Relaxed structures from a DFT study of the reaction N-Zr(NMe2)3* + N2H4 → N-Zr(NMe2)2(NHNH2)* + HNMe2 (co-reactant's ligand exchange; following N-H* + Zr(NMe2)4 → N-Zr(NMe2)3* + HNMe2; the grafted Zr is bonded to one NH and one NH2 of the surface) on β-Si3N4(0001) with 6.0 NH2 and 6.0 NH per nm²

They can include metastable forms, forms that only their symmetry keeps from distorting, and reference structures, such as a clean host or a free molecule. Many lattices were held, and may come from another functional. Learned potentials proposed many of the starting structures, and made any amorphous part.

A slab (6 C, 62 H, 72 N, 45 Si and 1 Zr atoms), relaxed in r2SCAN+rVV10 with the first 60 atoms held:
186
Lattice="13.1581 0 0 -6.5791 11.3953 0 0 0 25" pbc="T T F"
H 10.907 0.976 6
H 6.859 1.361 6
H 1.971 1.461 6
H 4.328 4.775 6
H 0.28 5.159 6
H 8.55 5.26 6
H -2.251 8.573 6
H 6.859 8.958 6
H 1.971 9.058 6
H 4.546 1.866 6.36
H -0.657 2.727 6.36
H 9.268 3.005 6.359
H -2.033 5.664 6.36
H 5.922 6.525 6.36
H 2.69 6.803 6.359
H 4.546 9.463 6.36
H -0.657 10.323 6.36
H -3.89 10.602 6.359
N 8.772 0 7.197
Si 10.487 0.212 7.197
Si 7.731 1.378 7.197
Si 1.52 2.207 7.197
N -0.203 2.392 7.197
N 4.609 2.426 7.197
N 8.752 2.779 7.197
N 2.193 3.798 7.197
Si 3.908 4.011 7.197
Si 1.152 5.177 7.197
Si 8.099 6.006 7.197
N -1.97 6.225 7.197
N 6.376 6.19 7.197
N 2.173 6.577 7.197
N -4.386 7.597 7.197
Si -2.672 7.809 7.197
Si 7.731 8.975 7.197
Si 1.52 9.804 7.197
N -0.203 9.989 7.197
N 4.609 10.023 7.197
N -4.406 10.375 7.197
N 4.386 0 8.649
N 10.985 1.02 8.649
N 1.97 1.372 8.649
N 6.782 1.406 8.649
Si 5.059 1.591 8.649
Si -1.152 2.42 8.649
Si 9.251 3.586 8.649
N -2.193 3.798 8.649
N 4.406 4.818 8.649
N 0.203 5.205 8.649
N 8.549 5.171 8.649
Si -1.52 5.39 8.649
Si 5.427 6.218 8.649
Si 2.672 7.384 8.649
N 4.386 7.597 8.649
N -2.173 8.617 8.649
N 1.97 8.969 8.649
N 6.782 9.003 8.649
Si 5.059 9.188 8.649
Si -1.152 10.017 8.649
Si -3.908 11.183 8.649
Si 10.491 0.197 10.098
Si 7.741 1.388 10.1
Si 1.507 2.212 10.093
N -0.218 2.388 10.09
N 4.613 2.413 10.098
N 8.757 2.794 10.095
N 2.192 3.8 10.131
Si 3.912 4.003 10.1
Si 1.157 5.193 10.106
Si 8.085 6.01 10.101
N -1.96 6.212 10.097
N 6.36 6.193 10.094
N 2.181 6.593 10.097
N -4.386 7.599 10.131
Si -2.665 7.796 10.103
Si 7.737 8.989 10.104
Si 1.507 9.803 10.102
N -0.218 9.986 10.094
N 4.619 10.009 10.095
N -4.399 10.392 10.098
N 2.193 11.393 10.125
N 10.98 1.004 11.548
N 1.968 1.382 11.545
Si 5.079 1.578 11.548
Si -1.174 2.405 11.541
N 4.403 4.811 11.548
N 6.798 1.405 11.553
Si 9.244 3.61 11.554
N -2.194 3.8 11.646
N 0.219 5.214 11.558
N 8.534 5.183 11.556
Si -1.498 5.387 11.562
Si 5.416 6.212 11.555
Si 2.664 7.399 11.564
N -2.17 8.599 11.558
N 1.952 8.975 11.557
N 6.798 9.025 11.561
Si 5.077 9.188 11.56
Si -1.16 9.999 11.554
Si -3.908 11.197 11.559
N -2.189 11.388 11.646
N 4.385 7.601 11.653
N -0.165 2.4 12.915
N 4.575 2.459 12.92
N 8.743 2.738 12.936
N 6.427 6.228 12.933
N -2.005 6.253 12.945
N 2.158 6.533 12.949
N -0.155 10.01 12.937
N 4.569 10.059 12.939
Si 10.479 0.234 13.019
Si 7.732 1.365 13.011
Si 1.527 2.236 12.974
Si 3.921 4.034 13.018
Si 1.126 5.171 13.048
Si 8.122 6.02 13.019
Si -2.673 7.824 13.025
Si 7.725 8.975 13.028
Si 1.54 9.804 13.023
N -4.414 10.353 12.957
N 8.77 0 13.175
N 2.212 3.805 13.177
N -4.381 7.612 13.182
H 9.505 2.681 13.614
H -0.512 3.081 13.593
H -2.412 5.624 13.638
H 2.905 6.492 13.644
H 6.084 6.903 13.617
H 4.156 9.427 13.627
H -3.66 10.298 13.644
H -0.537 10.631 13.648
H 4.7 1.924 13.77
N 10.871 1.146 14.422
N 6.746 1.352 14.449
N 4.367 4.898 14.427
N 8.688 5.193 14.427
N -2.234 8.727 14.437
N 6.725 8.897 14.433
N 2.104 8.985 14.432
N 0.262 4.957 14.494
H 5.338 5.152 14.54
N 1.815 1.551 14.564
H 8.398 4.235 14.566
H 1.807 8.032 14.59
H -1.243 8.855 14.597
H 6.053 9.638 14.579
H 1.352 0.653 14.685
H 11.81 1.427 14.67
H 6.39 2.254 14.743
H -0.503 5.593 14.683
H 2.799 1.4 14.766
H 7.214 0.917 15.236
H 10.339 0.895 15.244
H 3.968 4.491 15.272
H 8.637 5.726 15.285
H -2.685 8.387 15.278
H 7.207 8.658 15.289
H 2.102 9.524 15.287
Zr 1.099 3.665 15.981
H 0.43 6.871 16.109
H 4.739 2.193 16.513
H 3.204 1.322 16.722
H 12.389 0.279 16.792
N -0.321 2.356 16.755
H 10.724 2.194 16.887
N 3.032 3.429 16.867
H -1.799 3.847 16.854
H 0.948 0.689 16.966
C 3.77 2.197 17.051
C -0.065 1.014 17.224
C -1.605 2.837 17.224
H 4.771 4.608 17.229
C 0.424 6.598 17.167
N 0.642 5.183 17.332
H 3.22 5.45 17.431
C 3.726 4.493 17.573
H -0.542 6.917 17.6
H 1.201 7.198 17.676
H 4.01 2.032 18.115
H -0.162 0.94 18.321
H -1.649 2.863 18.326
H 3.78 4.288 18.656
C 0.627 4.844 18.742
H 0.797 3.772 18.888
H -0.339 5.101 19.21
H 1.408 5.385 19.302

A slab (6 C, 62 H, 72 N, 45 Si and 1 Zr atoms), relaxed in r2SCAN+rVV10 with the first 60 atoms held:
186
Lattice="13.1581 0 0 -6.5791 11.3953 0 0 0 27.5" pbc="T T F"
H 10.907 0.976 6
H 6.859 1.361 6
H 1.971 1.461 6
H 4.328 4.775 6
H 0.28 5.159 6
H 8.55 5.26 6
H -2.251 8.573 6
H 6.859 8.958 6
H 1.971 9.058 6
H 4.546 1.866 6.36
H -0.657 2.727 6.36
H 9.268 3.005 6.359
H -2.033 5.664 6.36
H 5.922 6.525 6.36
H 2.69 6.803 6.359
H 4.546 9.463 6.36
H -0.657 10.323 6.36
H -3.89 10.602 6.359
N 8.772 0 7.197
Si 10.487 0.212 7.197
Si 7.731 1.378 7.197
Si 1.52 2.207 7.197
N -0.203 2.392 7.197
N 4.609 2.426 7.197
N 8.752 2.779 7.197
N 2.193 3.798 7.197
Si 3.908 4.011 7.197
Si 1.152 5.177 7.197
Si 8.099 6.006 7.197
N -1.97 6.225 7.197
N 6.376 6.19 7.197
N 2.173 6.577 7.197
N -4.386 7.597 7.197
Si -2.672 7.809 7.197
Si 7.731 8.975 7.197
Si 1.52 9.804 7.197
N -0.203 9.989 7.197
N 4.609 10.023 7.197
N -4.406 10.375 7.197
N 4.386 0 8.649
N 10.985 1.02 8.649
N 1.97 1.372 8.649
N 6.782 1.406 8.649
Si 5.059 1.591 8.649
Si -1.152 2.42 8.649
Si 9.251 3.586 8.649
N -2.193 3.798 8.649
N 4.406 4.818 8.649
N 0.203 5.205 8.649
N 8.549 5.171 8.649
Si -1.52 5.39 8.649
Si 5.427 6.218 8.649
Si 2.672 7.384 8.649
N 4.386 7.597 8.649
N -2.173 8.617 8.649
N 1.97 8.969 8.649
N 6.782 9.003 8.649
Si 5.059 9.188 8.649
Si -1.152 10.017 8.649
Si -3.908 11.183 8.649
Si 10.492 0.197 10.099
Si 7.741 1.388 10.099
Si 1.507 2.212 10.093
N -0.218 2.388 10.09
N 4.613 2.413 10.098
N 8.757 2.794 10.095
N 2.192 3.8 10.132
Si 3.912 4.003 10.1
Si 1.158 5.193 10.105
Si 8.085 6.01 10.101
N -1.961 6.211 10.097
N 6.36 6.192 10.094
N 2.181 6.592 10.097
N -4.386 7.6 10.13
Si -2.665 7.796 10.103
Si 7.737 8.989 10.104
Si 1.507 9.803 10.102
N -0.218 9.987 10.094
N 4.619 10.009 10.095
N -4.399 10.392 10.098
N 2.193 11.393 10.125
N 10.981 1.004 11.549
N 1.967 1.382 11.546
Si 5.079 1.578 11.549
Si -1.174 2.406 11.542
N 4.402 4.811 11.548
N 6.798 1.406 11.553
Si 9.244 3.61 11.554
N -2.194 3.8 11.647
N 0.219 5.214 11.557
N 8.534 5.183 11.556
Si -1.498 5.388 11.561
Si 5.416 6.212 11.555
Si 2.664 7.399 11.563
N -2.17 8.6 11.557
N 1.953 8.975 11.556
N 6.798 9.025 11.561
Si 5.076 9.188 11.56
Si -1.16 9.999 11.554
Si -3.908 11.197 11.559
N -2.189 11.389 11.646
N 4.385 7.601 11.652
N -0.165 2.399 12.917
N 4.575 2.459 12.921
N 8.743 2.738 12.937
N 6.427 6.229 12.932
N -2.005 6.254 12.944
N 2.159 6.532 12.947
N -0.154 10.011 12.937
N 4.569 10.059 12.94
Si 10.48 0.234 13.02
Si 7.733 1.365 13.01
Si 1.526 2.234 12.976
Si 3.92 4.035 13.019
Si 1.125 5.172 13.046
Si 8.122 6.021 13.019
Si -2.674 7.825 13.024
Si 7.725 8.975 13.028
Si 1.541 9.804 13.021
N -4.414 10.352 12.957
N 8.77 0 13.173
N 2.21 3.804 13.182
N -4.381 7.612 13.18
H 9.506 2.68 13.615
H -0.515 3.076 13.597
H -2.408 5.625 13.64
H 2.907 6.49 13.641
H 6.085 6.906 13.616
H 4.153 9.427 13.626
H -3.661 10.298 13.644
H -0.536 10.631 13.647
H 4.703 1.926 13.771
N 10.871 1.143 14.424
N 6.747 1.351 14.449
N 4.367 4.901 14.425
N 8.687 5.193 14.426
N -2.234 8.728 14.436
N 6.725 8.896 14.432
N 2.107 8.985 14.428
N 0.262 4.963 14.493
H 5.338 5.158 14.535
N 1.816 1.548 14.565
H 8.397 4.234 14.56
H 1.813 8.03 14.582
H -1.243 8.856 14.594
H 6.049 9.634 14.578
H 1.345 0.654 14.691
H 11.81 1.423 14.678
H 6.395 2.254 14.746
H -0.495 5.607 14.689
H 2.8 1.388 14.761
H 7.213 0.912 15.234
H 10.335 0.894 15.244
H 3.971 4.494 15.272
H 8.629 5.723 15.285
H -2.681 8.385 15.278
H 7.207 8.659 15.289
H 2.1 9.521 15.286
Zr 1.113 3.672 15.973
H 0.497 6.883 16.098
H 4.75 2.199 16.458
H 3.225 1.319 16.703
N -0.318 2.38 16.751
H -1.8 3.869 16.764
H 12.39 0.308 16.872
H 10.728 2.219 16.878
N 3.047 3.426 16.861
H 0.949 0.724 17.034
C 3.795 2.197 17.02
C -1.605 2.881 17.188
H 4.788 4.606 17.216
C 0.477 6.611 17.155
C -0.064 1.059 17.277
N 0.673 5.194 17.327
H 3.237 5.441 17.446
C 3.747 4.484 17.571
H -0.489 6.945 17.578
H 1.257 7.201 17.672
H 4.063 2.029 18.077
H -1.658 2.965 18.287
H -0.164 1.03 18.375
H 3.814 4.266 18.65
C 0.647 4.859 18.737
H 0.798 3.786 18.888
H -0.316 5.135 19.201
H 1.435 5.388 19.299

A slab (6 C, 66 H, 74 N, 45 Si and 1 Zr atoms), relaxed in r2SCAN+rVV10 with the first 60 atoms held:
192
Lattice="13.1581 0 0 -6.5791 11.3953 0 0 0 27.5" pbc="T T F"
H 10.907 0.976 6
H 6.859 1.361 6
H 1.971 1.461 6
H 4.328 4.775 6
H 0.28 5.159 6
H 8.55 5.26 6
H -2.251 8.573 6
H 6.859 8.958 6
H 1.971 9.058 6
H 4.546 1.866 6.36
H -0.657 2.727 6.36
H 9.268 3.005 6.359
H -2.033 5.664 6.36
H 5.922 6.525 6.36
H 2.69 6.803 6.359
H 4.546 9.463 6.36
H -0.657 10.323 6.36
H -3.89 10.602 6.359
N 8.772 0 7.197
Si 10.487 0.212 7.197
Si 7.731 1.378 7.197
Si 1.52 2.207 7.197
N -0.203 2.392 7.197
N 4.609 2.426 7.197
N 8.752 2.779 7.197
N 2.193 3.798 7.197
Si 3.908 4.011 7.197
Si 1.152 5.177 7.197
Si 8.099 6.006 7.197
N -1.97 6.225 7.197
N 6.376 6.19 7.197
N 2.173 6.577 7.197
N -4.386 7.597 7.197
Si -2.672 7.809 7.197
Si 7.731 8.975 7.197
Si 1.52 9.804 7.197
N -0.203 9.989 7.197
N 4.609 10.023 7.197
N -4.406 10.375 7.197
N 4.386 0 8.649
N 10.985 1.02 8.649
N 1.97 1.372 8.649
N 6.782 1.406 8.649
Si 5.059 1.591 8.649
Si -1.152 2.42 8.649
Si 9.251 3.586 8.649
N -2.193 3.798 8.649
N 4.406 4.818 8.649
N 0.203 5.205 8.649
N 8.549 5.171 8.649
Si -1.52 5.39 8.649
Si 5.427 6.218 8.649
Si 2.672 7.384 8.649
N 4.386 7.597 8.649
N -2.173 8.617 8.649
N 1.97 8.969 8.649
N 6.782 9.003 8.649
Si 5.059 9.188 8.649
Si -1.152 10.017 8.649
Si -3.908 11.183 8.649
N 8.774 0.001 10.128
Si 10.494 0.201 10.101
Si 7.74 1.389 10.1
Si 1.505 2.209 10.103
N -0.221 2.393 10.095
N 4.616 2.413 10.094
N 8.758 2.793 10.094
N 2.192 3.799 10.132
Si 3.911 4 10.102
Si 1.156 5.187 10.112
Si 8.083 6.007 10.101
N -1.958 6.209 10.097
N 6.359 6.189 10.095
N 2.181 6.589 10.093
N -4.386 7.596 10.13
Si -2.665 7.793 10.099
Si 7.74 8.989 10.1
Si 1.507 9.807 10.099
N -0.218 9.989 10.093
N 4.62 10.013 10.093
N -4.401 10.393 10.096
Si 5.078 1.58 11.546
Si 2.676 7.406 11.542
N -2.169 8.596 11.55
Si -1.169 10.002 11.549
N 10.99 1.003 11.557
N 1.946 1.383 11.561
N 6.798 1.407 11.553
Si -1.168 2.413 11.553
Si 9.243 3.603 11.555
N 10.961 3.802 11.647
N 4.409 4.798 11.556
N 0.224 5.218 11.577
N 8.526 5.174 11.556
Si -1.496 5.386 11.561
Si 5.413 6.202 11.557
N 4.393 7.601 11.641
N 1.96 8.98 11.551
N 6.797 9.021 11.555
Si 5.079 9.186 11.551
Si -3.918 11.206 11.558
N -2.197 11.393 11.645
N -0.163 2.437 12.931
N 4.579 2.459 12.918
N 8.749 2.724 12.936
N -2.025 6.246 12.943
N 6.42 6.227 12.942
N 2.192 6.525 12.911
N -0.162 10.011 12.928
N 4.559 10.047 12.935
N -4.398 10.313 12.936
Si 10.475 0.226 13.018
Si 7.722 1.36 13.019
Si 1.528 2.222 13.032
Si 3.898 4.02 13.028
Si 8.115 6.006 13.019
Si -2.683 7.824 13.013
Si 7.725 8.957 13.015
Si 1.528 9.805 13.011
Si 1.15 5.178 13.065
N 2.199 3.802 13.198
N 8.771 7.594 13.179
N 2.192 11.391 13.183
H 9.503 2.684 13.622
H -0.529 3.064 13.645
H -2.478 5.616 13.61
H 6.1 6.935 13.606
H 4.163 9.408 13.623
H -3.635 10.255 13.613
H -0.525 10.649 13.634
H 4.432 1.849 13.712
H 2.789 6.737 13.701
H 1.593 0.372 14.423
N 10.927 1.121 14.425
N 6.732 1.307 14.441
N 8.684 5.173 14.423
H -0.55 5.895 14.354
N -2.252 8.737 14.414
N 6.716 8.888 14.42
N 2.037 8.965 14.44
N 1.829 1.357 14.492
N 4.45 4.715 14.502
H 5.373 5.132 14.469
N 0.255 5.28 14.523
H 11.914 1.284 14.576
H 8.375 4.221 14.564
H -1.263 8.867 14.59
H 6.061 9.647 14.555
H 6.193 2.133 14.671
H 1.504 8.133 14.674
H 2.716 1.449 14.979
H 3.82 5.296 15.042
H 10.471 0.83 15.281
H 7.218 0.968 15.262
H 8.643 5.708 15.28
H -2.706 8.393 15.251
H 7.213 8.677 15.277
H 2.065 9.567 15.255
H 3.663 7.451 15.658
H 1.446 2.61 15.979
H -1.073 3.167 16.043
H 3.738 3.503 15.997
Zr 0.851 5.449 16.527
N 3.295 2.827 16.631
N 1.878 3.21 16.702
H 4.822 6.568 16.68
C 3.824 7.044 16.661
N 2.78 6.122 17.036
H -1.961 6.597 16.996
C -1.251 3.254 17.12
H -1.774 8.369 17.086
N 0.03 7.273 17.196
H 0.357 9.368 17.198
H 10.813 3.334 17.257
H 3.883 7.907 17.35
H 3.689 3.034 17.544
C -1.39 7.407 17.461
H 1.788 8.366 17.544
H -0.946 2.298 17.593
H 1.523 2.826 17.575
N -0.561 4.399 17.666
C 0.711 8.446 17.697
C 2.951 5.706 18.412
H -1.609 7.392 18.544
H 3.887 5.142 18.575
H 2.128 5.046 18.742
H 0.531 8.596 18.778
C -0.848 4.579 19.066
H 2.961 6.562 19.108
H -1.931 4.693 19.252
H -0.352 5.478 19.447
H -0.516 3.723 19.685

A slab (6 C, 66 H, 74 N, 45 Si and 1 Zr atoms), relaxed in r2SCAN+rVV10 with the first 60 atoms held:
192
Lattice="13.1581 0 0 -6.5791 11.3953 0 0 0 27.5" pbc="T T F"
H 10.907 0.976 6
H 6.859 1.361 6
H 1.971 1.461 6
H 4.328 4.775 6
H 0.28 5.159 6
H 8.55 5.26 6
H -2.251 8.573 6
H 6.859 8.958 6
H 1.971 9.058 6
H 4.546 1.866 6.36
H -0.657 2.727 6.36
H 9.268 3.005 6.359
H -2.033 5.664 6.36
H 5.922 6.525 6.36
H 2.69 6.803 6.359
H 4.546 9.463 6.36
H -0.657 10.323 6.36
H -3.89 10.602 6.359
N 8.772 0 7.197
Si 10.487 0.212 7.197
Si 7.731 1.378 7.197
Si 1.52 2.207 7.197
N -0.203 2.392 7.197
N 4.609 2.426 7.197
N 8.752 2.779 7.197
N 2.193 3.798 7.197
Si 3.908 4.011 7.197
Si 1.152 5.177 7.197
Si 8.099 6.006 7.197
N -1.97 6.225 7.197
N 6.376 6.19 7.197
N 2.173 6.577 7.197
N -4.386 7.597 7.197
Si -2.672 7.809 7.197
Si 7.731 8.975 7.197
Si 1.52 9.804 7.197
N -0.203 9.989 7.197
N 4.609 10.023 7.197
N -4.406 10.375 7.197
N 4.386 0 8.649
N 10.985 1.02 8.649
N 1.97 1.372 8.649
N 6.782 1.406 8.649
Si 5.059 1.591 8.649
Si -1.152 2.42 8.649
Si 9.251 3.586 8.649
N -2.193 3.798 8.649
N 4.406 4.818 8.649
N 0.203 5.205 8.649
N 8.549 5.171 8.649
Si -1.52 5.39 8.649
Si 5.427 6.218 8.649
Si 2.672 7.384 8.649
N 4.386 7.597 8.649
N -2.173 8.617 8.649
N 1.97 8.969 8.649
N 6.782 9.003 8.649
Si 5.059 9.188 8.649
Si -1.152 10.017 8.649
Si -3.908 11.183 8.649
Si 10.491 0.196 10.095
Si 7.741 1.388 10.097
Si 1.51 2.212 10.098
N -0.215 2.39 10.086
N 4.616 2.412 10.096
N 8.756 2.795 10.094
N 2.195 3.8 10.124
Si 3.915 4.001 10.101
Si 1.157 5.187 10.11
Si 8.085 6.013 10.099
N -1.956 6.214 10.099
N 6.361 6.201 10.092
N 2.18 6.591 10.1
N -4.386 7.602 10.131
Si -2.663 7.797 10.103
Si 7.736 8.99 10.104
Si 1.505 9.804 10.099
N -0.22 9.988 10.095
N 4.617 10.007 10.096
N -4.401 10.394 10.101
N 2.194 11.393 10.123
N 10.983 1.008 11.541
N 6.798 1.405 11.548
Si 5.079 1.58 11.55
Si -1.174 2.415 11.532
N 4.424 4.804 11.547
N 1.961 1.383 11.557
Si 9.244 3.613 11.551
N -2.196 3.807 11.641
N 0.224 5.206 11.568
N 8.535 5.186 11.554
Si -1.491 5.391 11.565
Si 5.419 6.212 11.556
Si 2.653 7.395 11.568
N -2.169 8.601 11.557
N 1.951 8.976 11.553
N 6.794 9.023 11.562
Si 5.071 9.185 11.562
Si -1.166 10.004 11.554
Si -3.916 11.203 11.565
N -2.196 11.392 11.649
N 4.377 7.597 11.665
N -0.17 2.42 12.903
N 4.602 2.461 12.926
N 8.744 2.74 12.931
N 6.432 6.239 12.933
N -0.161 10.02 12.936
N 4.56 10.059 12.943
Si 10.47 0.239 13.001
Si 7.728 1.371 13.006
Si 1.52 2.245 12.991
Si 3.933 4.028 13.019
Si 8.127 6.021 13.016
N -1.988 6.257 12.953
N 2.128 6.536 12.961
Si -2.666 7.826 13.027
Si 7.729 8.972 13.024
Si 1.532 9.816 13.006
N -4.427 10.36 12.966
N 2.237 3.801 13.134
Si 1.131 5.139 13.067
N 8.77 0.007 13.165
N -4.374 7.612 13.18
H 9.5 2.692 13.616
H -0.484 3.127 13.572
H 6.116 6.955 13.592
H 4.108 9.431 13.611
H -0.517 10.675 13.631
H 4.453 1.878 13.744
H -2.385 5.629 13.653
H 2.852 6.564 13.675
H -3.677 10.32 13.658
N 10.897 1.17 14.393
N 6.755 1.32 14.442
N 8.687 5.188 14.424
N -2.24 8.739 14.433
N 6.711 8.868 14.419
N 2.093 8.992 14.416
H 11.875 1.405 14.499
N 0.309 4.841 14.533
N 4.414 4.802 14.467
H 5.292 5.296 14.506
H 6 9.578 14.529
N 1.747 1.618 14.6
H 6.222 2.159 14.633
H 8.363 4.24 14.559
H 1.726 8.061 14.561
H -1.254 8.898 14.595
H 1.319 0.706 14.734
H -0.455 5.462 14.784
H 2.718 1.571 14.95
H 3.72 5.126 15.136
H 10.504 0.831 15.261
H 7.296 1.06 15.259
H 8.617 5.725 15.28
H -2.698 8.418 15.276
H 7.186 8.67 15.289
H 2.011 9.539 15.264
H 4.686 2.944 15.822
H 6.285 11.362 15.975
N 4.086 2.166 16.111
H -1.483 3.234 16.106
Zr 1.258 3.734 16.163
H 0.75 6.694 16.318
H 2.325 7.506 16.509
H 4.64 1.485 16.624
N 2.356 5.422 16.832
N 2.998 2.656 16.91
H -2.247 4.594 16.924
C 1.675 6.706 16.896
C 12.802 0.194 17.041
H 1.494 1.104 17.121
C -1.534 3.762 17.069
H 4.187 6.437 17.121
H 11.768 0.472 17.269
N 0.528 1.3 17.383
H 4.26 4.692 17.385
N -0.236 4.232 17.487
C 3.626 5.57 17.513
H 6.451 10.67 17.606
H 3.365 3.026 17.787
H 11.169 3.065 17.797
H 1.423 6.987 17.933
H 3.499 5.752 18.596
H -0.893 5.81 18.738
C 0.511 1.549 18.822
C -0.275 4.896 18.76
H -0.473 1.922 19.118
H 1.252 2.309 19.073
H 0.733 5.179 19.072
H 0.725 0.639 19.405
H -0.701 4.249 19.548

A slab (6 C, 66 H, 74 N, 45 Si and 1 Zr atoms), relaxed in r2SCAN+rVV10 with the first 60 atoms held:
192
Lattice="13.1581 0 0 -6.5791 11.3953 0 0 0 27.5" pbc="T T F"
H 10.907 0.976 6
H 6.859 1.361 6
H 1.971 1.461 6
H 4.328 4.775 6
H 0.28 5.159 6
H 8.55 5.26 6
H -2.251 8.573 6
H 6.859 8.958 6
H 1.971 9.058 6
H 4.546 1.866 6.36
H -0.657 2.727 6.36
H 9.268 3.005 6.359
H -2.033 5.664 6.36
H 5.922 6.525 6.36
H 2.69 6.803 6.359
H 4.546 9.463 6.36
H -0.657 10.323 6.36
H -3.89 10.602 6.359
N 8.772 0 7.197
Si 10.487 0.212 7.197
Si 7.731 1.378 7.197
Si 1.52 2.207 7.197
N -0.203 2.392 7.197
N 4.609 2.426 7.197
N 8.752 2.779 7.197
N 2.193 3.798 7.197
Si 3.908 4.011 7.197
Si 1.152 5.177 7.197
Si 8.099 6.006 7.197
N -1.97 6.225 7.197
N 6.376 6.19 7.197
N 2.173 6.577 7.197
N -4.386 7.597 7.197
Si -2.672 7.809 7.197
Si 7.731 8.975 7.197
Si 1.52 9.804 7.197
N -0.203 9.989 7.197
N 4.609 10.023 7.197
N -4.406 10.375 7.197
N 4.386 0 8.649
N 10.985 1.02 8.649
N 1.97 1.372 8.649
N 6.782 1.406 8.649
Si 5.059 1.591 8.649
Si -1.152 2.42 8.649
Si 9.251 3.586 8.649
N -2.193 3.798 8.649
N 4.406 4.818 8.649
N 0.203 5.205 8.649
N 8.549 5.171 8.649
Si -1.52 5.39 8.649
Si 5.427 6.218 8.649
Si 2.672 7.384 8.649
N 4.386 7.597 8.649
N -2.173 8.617 8.649
N 1.97 8.969 8.649
N 6.782 9.003 8.649
Si 5.059 9.188 8.649
Si -1.152 10.017 8.649
Si -3.908 11.183 8.649
N 8.773 0 10.132
Si 10.493 0.2 10.098
Si 7.738 1.389 10.102
Si 1.507 2.21 10.098
N -0.22 2.391 10.095
N 4.616 2.414 10.092
N 8.762 2.792 10.096
N 2.19 3.8 10.124
Si 3.91 4 10.101
Si 1.156 5.191 10.109
Si 8.084 6.007 10.1
N -1.966 6.209 10.094
N 6.361 6.191 10.096
N 2.179 6.592 10.095
N -4.387 7.597 10.135
Si -2.666 7.797 10.1
Si 7.736 8.988 10.103
Si 1.505 9.804 10.102
N -0.219 9.991 10.094
N 4.617 10.011 10.094
N -4.398 10.387 10.094
N 1.955 1.375 11.546
N 4.41 4.802 11.549
N 4.386 0.005 11.648
N 10.99 1.005 11.554
N 6.794 1.423 11.555
Si 5.074 1.595 11.557
Si -1.156 2.406 11.559
Si 9.248 3.6 11.557
N 0.215 5.225 11.565
N 8.533 5.175 11.559
Si -1.499 5.387 11.555
Si 5.409 6.204 11.555
Si 2.66 7.396 11.561
N 4.382 7.595 11.646
N -2.169 8.603 11.551
N 1.95 8.973 11.555
N 6.79 9.018 11.556
Si 5.069 9.18 11.554
Si -1.165 10.011 11.554
Si -3.912 11.199 11.554
N -2.19 3.797 11.665
N -0.144 2.409 12.944
N 4.581 2.468 12.938
N 8.75 2.728 12.943
N 6.414 6.21 12.94
N -2.048 6.253 12.932
N 2.168 6.529 12.946
N -0.162 10.018 12.936
N 4.55 10.043 12.935
N -4.41 10.326 12.936
Si 10.46 0.218 13.001
Si 7.713 1.364 13.021
Si 1.562 2.214 13.009
Si 3.9 4.036 13.021
Si 8.105 6.019 13.007
Si -2.693 7.839 13.013
Si 7.713 8.968 13.021
Si 1.53 9.804 13.017
N 2.197 3.803 13.15
Si 1.138 5.164 13.056
N 8.762 0.002 13.176
N 8.762 7.603 13.183
H 4.157 1.839 13.622
H 9.51 2.665 13.62
H -0.446 3.144 13.588
H -2.533 5.623 13.57
H 2.931 6.483 13.624
H 6.062 6.873 13.632
H 4.113 9.409 13.607
H -3.652 10.281 13.619
H -0.504 10.693 13.622
H -0.644 5.731 14.305
N 10.95 1.112 14.409
H 11.957 1.235 14.425
N 6.723 1.296 14.431
N 2.164 1.4 14.404
N 4.287 4.93 14.432
N 8.645 5.174 14.445
N -2.253 8.75 14.411
N 6.712 8.895 14.428
N 2.101 8.977 14.418
H 8.268 4.232 14.505
N 0.16 5.114 14.459
H 1.811 8.015 14.537
H 6.027 9.629 14.546
H 1.863 0.452 14.582
H 6.041 2.026 14.58
H -1.269 8.932 14.554
H 5.242 5.122 14.688
H 3.669 4.788 15.226
H 10.639 0.683 15.276
H 7.201 1.04 15.285
H 2.187 1.952 15.254
H 8.388 5.703 15.275
H -2.695 8.44 15.266
H 7.213 8.718 15.29
H 2.04 9.496 15.283
H 11.165 2.971 15.377
H -2.576 4.482 15.411
H 0.045 1.293 15.879
N -2.024 3.815 15.961
H -2.172 6.42 16.31
H 3.464 6.769 16.383
Zr 0.293 4.585 16.497
H 1.73 7.11 16.541
C 0.061 1.37 16.966
H 9.405 3.595 16.994
N 2.254 5.135 17.035
C 2.564 6.552 16.984
N 10.399 3.436 17.148
H 0.798 0.631 17.328
H 4.282 4.56 17.305
C -1.845 6.714 17.313
H -1.624 7.795 17.278
H 12.232 1.065 17.355
N 0.402 2.707 17.381
H 3.067 3.337 17.734
C 3.281 4.408 17.747
N -0.693 5.949 17.738
H 10.702 4.075 17.879
H -2.706 6.592 17.997
H 2.735 6.97 17.992
C 0.524 2.768 18.826
H 3.36 4.73 18.802
C -0.217 6.427 19.019
H -0.005 7.51 18.993
H 1.325 2.104 19.195
H 0.772 3.781 19.159
H -0.411 2.468 19.328
H 0.709 5.921 19.305
H -0.956 6.265 19.822
